Computed values

Cu₂SiTe₃ [Imm2] / HSE / formation energy per atom -0.19 eV/atom
Ho₃Cu₃AlSi₂ [P-62m], (21-30) slab / r²SCAN / surface energy γ 1.55 J/m²
Ag2PtS3 [C2/m] / r²SCAN+rVV10 / B0 54 GPa
RhIn₂Ga [P4₂/mnm], (001) slab / r²SCAN+rVV10 / surface energy γ 1.15 J/m²